DFT results

[r2SCAN+rVV10] a-SiCN:H with 39 at.% H (modeled as Si36N22C28H54), reaction Si-CH3 + H2O → Si-OH + CH4 of one molecule with one Si-CH3 bond, one bond selected for low ETS, r = 1.86 Å, θ(Si–C–X) = 109°/112°/113°, nearest neighbors of attacked Si: 3 N and 1 C, of leaving C: 3 H and 1 Si (remark: the glass is a bond-switching model): ZPE(pre-reaction complex) − ZPE(free molecule) − ZPE(empty glass) = 0.05 eV, zero-point vibrational energy (ZPVE) correction to the saddle-point energy relative to the free molecule and the gas-free glass = -0.02 eV, ΔE_ZPE for the reaction of the free gas with the empty glass, with the by-product removed to the gas phase = 0.02 eV
[r2SCAN+rVV10] organosilicate glass (SiCOH) with two methyl groups to three Si (modelled as Si27C18O45H54), reaction Si-O + HF → Si-F + H-O of one molecule with one Si-O bond, at one 1.64 Å bond picked for a low product, with the attacked Si bonded to 3 O and 1 C, and the leaving O to 2 Si at an angle of 134° to the bond (remark: the glass is a bond-switching model): ZPE(pre-reaction complex) − ZPE(free molecule) − ZPE(empty glass) = 0.07 eV, zero-point vibrational energy (ZPVE) correction to the saddle-point energy relative to the free molecule and the gas-free glass = 0.00 eV, ZPE correction to the reaction energy (from the gas-phase molecule and pristine glass) = 0.10 eV
[r2SCAN+rVV10] Si2N2O (amorphous), reaction Si-O + NH3 → Si-NH2 + H-O of one molecule with one Si-O bond, attack on Si bonded to 1 O and 3 N, cleaving one typical 1.64 Å bond to O that bridges 2 Si at 114° (remark: a learned potential made the glass; other bonds change too): ZPE(pre-reaction complex) − ZPE(free molecule) − ZPE(empty glass) = 0.19 eV
[r2SCAN+rVV10] a-SiCN:H with 21 at.% H (modeled as Si46N32C26H28), reaction Si-C + H2O → Si-OH + H-C of one molecule with one Si-C bond, at one 1.92 Å bond picked as typical, with the attacked Si bonded to 1 H, 1 N and 2 C, and the leaving C to 4 Si at angles of 97°, 111° and 119° to the bond (remark: the glass is a bond-switching model; this glass's gap and easiest reactions may be those of defects): ZPE(pre-reaction complex) − ZPE(free molecule) − ZPE(empty glass) = 0.08 eV, zero-point vibrational energy (ZPVE) correction to the saddle-point energy relative to the free molecule and the gas-free glass = -0.03 eV, ZPE correction to the reaction energy (from the gas-phase molecule and pristine glass) = 0.09 eV
[r2SCAN+rVV10] amorphous SiBCN with 8% H (modelled as Si28B24N54C8H10), reaction Si-N + H2 → Si-H + H-N of one molecule with one Si-N bond, at one 1.77 Å bond picked as typical, with the attacked Si bonded to 4 N, and the leaving N to 1 B and 2 Si at angles of 110° and 130° to the bond (remark: the glass is a bond-switching model; this glass's gap and easiest reactions may be those of defects): ZPE(pre-reaction complex) − ZPE(free molecule) − ZPE(empty glass) = 0.06 eV
[r2SCAN+rVV10] a-Si:H with 10 at.% H (H12Si108 model), reaction Si-H + HF → Si-F + H2 of one molecule with one Si-H bond, at one 1.5 Å bond picked for a low product, with the attacked Si bonded to 1 H and 3 Si, and the leaving H to 1 Si (remark: a learned potential made the glass; some cells of the glass have a lower form): ZPE(pre-reaction complex) − ZPE(free molecule) − ZPE(empty glass) = 0.04 eV, zero-point vibrational energy (ZPVE) correction to the saddle-point energy relative to the free molecule and the gas-free glass = -0.05 eV, ΔE_ZPE for the reaction of the free gas with the empty glass, with the by-product removed to the gas phase = -0.12 eV
[r2SCAN+rVV10] organosilicate glass (SiCOH) with one methyl group to three Si (modelled as Si30C10O55H30), reaction Si-CH3 + NH3 → Si-NH2 + CH4 of one molecule with one Si-CH3 bond, at one 1.84 Å bond picked for a low transition state, with the attacked Si bonded to 3 O and 1 C, and the leaving C to 3 H and 1 Si at angles of 107°, 113° and 114° to the bond (remark: the glass is a bond-switching model): ZPE(pre-reaction complex) − ZPE(free molecule) − ZPE(empty glass) = 0.08 eV, zero-point vibrational energy (ZPVE) correction to the saddle-point energy relative to the free molecule and the gas-free glass = -0.04 eV, ΔE_ZPE for the reaction of the free gas with the empty glass, with the by-product removed to the gas phase = -0.01 eV